Crystal	Symmetry	Case	Method	Remark	Result
CoSi	P213	free-standing 0.55 nm diameter [110] nanowire, 14 atoms per repeat, as Co7Si7, 300 K, current along the wire	RPBE on rescaled r2SCAN geometries	not checked against measurements; partly reconstructed from the ideal cut	ballistic conductance (Fermi level shifted by -0.2 eV) 1.50 G₀; ballistic conductance (Fermi level shifted by -0.1 eV) 1.41 G₀; ballistic conductance (Fermi level shifted by +0.1 eV) 0.970 G₀; ballistic conductance (Fermi level shifted by +0.2 eV) 0.508 G₀
amorphous In-Ga-O with In:Ga = 1:5	-	Ga atom (bonded to 5 O; 2.55 Å from the defect) at interstitial H (charge +1; as a hydroxyl; nearest metals Ga at 2.3 Å, Ga at 2.6 Å, Ga at 2.6 Å, Ga at 2.7 Å and Ga at 2.9 Å)	LAK on r2SCAN geometries	such values missed their lab check; a learned potential made the glass; the sign means little, as η is near 1	quadrupole coupling C_Q of ⁷¹Ga 11.4 MHz